We ran hybrid DFT (HSE06) on Al replacing Si in Li2SiO3 [Cmc2_1] (on 1 of 6 sublattice sites) and found that its calculated largest gap near E_F is 5.509 eV, its calculated HOMO-LUMO gap is 1.536 eV, its total spin moment per cell is 1 μB and its highest spin magnetic moment among all atomic sites is 0.402 μB.
We ran DFT-PBEsol on KLiSe [P4/nmm] and found that its arithmetic mean of the Voigt and Reuss shear moduli is 16.24 GPa, its Young's modulus (Voigt–Reuss–Hill average) is 40.39 GPa, its C11 is 53.08 GPa, its C12 is 10.18 GPa, its C13 is 17.59 GPa and its C33 is 39.69 GPa.
When a neutral Ir vacancy (site 1 of 3) in La4Ir3Cu [Pmm2] (32-atom cell, from the pure elements) is calculated with DFT-PBEsol, the formation enthalpy is 0.83 eV.
We ran DFT (r2SCAN) on Ba replacing La in lanthanum iron garnet (La3Fe5O12) (on 1 of 12 sublattice sites) and found that its total spin moment per cell is 99 μB and its highest spin magnetic moment among all atomic sites is 4.113 μB.
When the (101) surface of Ti2VGe2 [P4/mbm] (7.7 Å film) is calculated with DFT-PBEsol, the work function Φ is 4.08 eV.
We ran DFT (LDA) on Y replacing Ba (site 1 of 2) in 6H-BaRuO3 [P6_3/mmc] (on 1 of 6 sublattice sites) (remark: doubtful: it includes the strain energy of another functional's geometry) and found that its substitution energy is -0.64 eV.
We ran SevenNet-0+D3(BJ) (machine-learned potential) on P substituting for Se (6-fold site) in Sb2Se2Te [R3m] (1 in 14) and found that its substitution energy is 0.82 eV.
We ran PET-OMat-S (machine-learned potential) on the (10-10) face of Co2AuCuSn4 [P-3m1] (film thickness 10.5 Å) and found that its surface energy γ is 0.85 J/m2.
When KRbLi2Te2 [P4mm] is calculated with hybrid DFT (HSE06), the calculated bandgap energy is 3.14 eV.
We ran DD-RSH-CAM on Li2ZnGeS4 [Pc] and found that its calculated largest gap near E_F is 4.766 eV and its calculated HOMO-LUMO gap is 4.766 eV. In the lab, it shows a band gap of 3.49 eV (β, monoclinic).
When the (010) face of Ba3MoO6 [C2/m] (film thickness 6.0 Å) is calculated with BEEF-vdW, the ionization energy is 4.58 eV.
When the (11-20) face of CaZn [R-3m] (film thickness 6.5 Å) is calculated with HSEsol, the D(E) averaged from about 0.2 eV below to about 0.2 eV above E_F is 0.671 states/eV per atom.
We ran DFT (r2SCAN) on In4PAsBiSb [Pm] and found that its bulk elastic modulus is 49 GPa.
When Nb2FePd [P4/mmm] is calculated with HISS, the D(E) averaged from about 0.2 eV below to about 0.2 eV above E_F is 0.780 states/eV per atom and the average v_F is 3.840 10⁵ m/s.
We ran DFT-PBEsol on the (100) face of LaRuPdSi2 [I-4m2] (film thickness 10.3 Å) and found that its surface energy γ is 1.76 J/m2.
We ran r²SCAN+SOC on the (110) surface of Ca3AgIn2 [P4/mmm] (7.8 Å film) (remark: doubtful) and found that its D(E) averaged from about 0.2 eV below to about 0.2 eV above E_F is 0.564 states/eV per atom.
We ran HISS on Cr replacing Mo (next to 3 Se and 3 Te) in a sheet of TaMoSe3Te (on 1 of 6 sublattice sites) and found that its calculated largest gap near E_F is 0.536 eV, its calculated HOMO-LUMO gap is 0.536 eV, its total spin moment per cell is 0.000 μB and its highest spin magnetic moment among all atomic sites is 3.145 μB.
When Al replacing Ge (site 2 of 3) in Y2AgNi3Ge4 [C222] (on 1 of 12 sublattice sites) is calculated with SCAN+rVV10, the D(E) averaged from about 0.4 eV below to about 0.4 eV above E_F is 0.448 states/eV per atom.
We ran hybrid DFT (HSE06) on the neutral C interstitial in Pd6CuGa [P4/mmm] (32 atoms per supercell) and found that its D(E) averaged from about 0.4 eV below to about 0.4 eV above E_F is 0.535 states/eV per atom.
When TaFe2Al [P4/mmm] is calculated with hybrid DFT (HSE06), the calculated HOMO-LUMO gap is 0.030 eV.
When the (100) face of VNi2Ga [I4/mmm] (film thickness 3.9 Å) is calculated with DFT (r2SCAN), the work function Φ is 4.80 eV.
We ran hybrid DFT (HSE06) on Sb replacing Te (site 1 of 2) in ordered LiInS0.5Te1.5 [C2] (on 1 of 12 sublattice sites) (remark: doubtful) and found that its calculated largest gap near E_F is 1.067 eV.
When a neutral Au-on-Zr antisite (13-fold site) in Zr6AuSn2 [P31m] (27-atom cell) is calculated with r²SCAN+D3(BJ)+SOC, the D(E) averaged from about 0.4 eV below to about 0.4 eV above E_F is 0.873 states/eV per atom.
We ran BEEF-vdW on CsYbI3 [Pnma] (remark: doubtful: it includes the strain energy of another functional's geometry) and found that its formation energy is -1.84 eV/atom.